Q: What does r2SCAN meta-GGA give for interstitial O at the asymmetric 70° grain boundary (10 -6 -4 1)/(8 -6 -2 -9) in hcp Ru (site ranked 11 of 137 from the most stable by a learned potential, 0.99 solute atoms per nm²)?
A: The shortest oxygen-ruthenium distance is 2.01 angstrom, the q_Bader(O solute) is -0.99 e and the Voronoi cell volume of the O solute is 11.8 Å^3.